First-principles data

We ran DFT (r2SCAN) on a calcium-on-yttrium substitution (Ca_Y) in YGa5Al in P4/mmm (25% Ca) (remark: doubtful: the k-mesh, or the interpolation on it, may be too coarse) and found that its lattice parameter a is 4.500 Å and its c lattice constant is 6.720 Å.
We ran DFT (r2SCAN) on an aluminum-on-zinc substitution (Al_Zn) in MgZn2O3 in I4/mmm (25% Al) and found that its lattice parameter a is 2.838 Å, its c lattice constant is 15.52 Å, its average distance from the dopant site to its 6 nearest neighbors is 1.965 Å and its relative change in mean atomic volume is 8.616 %.
When LaZn2GaGe in Imm2 is calculated with DFT (r2SCAN), the lattice parameter a is 4.314 Å, the lattice constant b is 4.346 Å, the c lattice constant is 10.46 Å, the D_calc is 6.979 g/cm3, the nearest-neighbor distance averaged over all atoms is 2.635 Å and the closest atom–atom distance is 2.454 Å.
We ran DFT (r2SCAN) on a nitrogen-on-oxygen substitution (N_O) (next to 1 Mg and 2 Ni) in Mg2Ni3O8 in C2/m (1 in 16) and found that its lattice parameter a is 10.01 Å, its lattice constant b is 5.596 Å, its c lattice constant is 4.745 Å, its average distance from the dopant site to its 3 nearest neighbors is 1.918 Å and its relative change in mean atomic volume is 0.308 %.
We ran r2SCAN+D3(BJ) on I substituting for Cl in N5S5Cl in C2/c (1 in 4) and found that its lattice parameter a is 8.008 Å, its lattice constant b is 14.25 Å, its c lattice constant is 7.475 Å, its average distance from the dopant site to its 16 nearest neighbors is 3.611 Å and its relative change in mean atomic volume is 5.059 %.
We ran DFT (r2SCAN) on an indium-on-magnesium substitution (In_Mg) in MgYAu2 in P63/mmc (1 in 8) and found that its lattice parameter a is 4.648 Å, its c lattice constant is 9.029 Å, its average distance from the dopant site to its 6 nearest neighbors is 2.853 Å and its relative change in mean atomic volume is 0.386 %.
When a chlorine-on-sulfur substitution (Cl_S) (6-fold site) in Ta3S4 in P63/m (1 in 16) is calculated with DFT (r2SCAN), the lattice parameter a is 9.714 Å, the c lattice constant is 3.339 Å, the average distance from the dopant site to its 6 nearest neighbors is 2.714 Å and the relative change in mean atomic volume is 1.363 %.
We ran DFT (r2SCAN) on a cadmium-on-hafnium substitution (Cd_Hf) (6-fold site) in Hf3Si2 in P4/mbm (1 in 18) and found that its lattice parameter a is 6.983 Å, its c lattice constant is 3.702 Å, its average distance from the dopant site to its 6 nearest neighbors is 2.855 Å and its relative change in mean atomic volume is 0.655 %.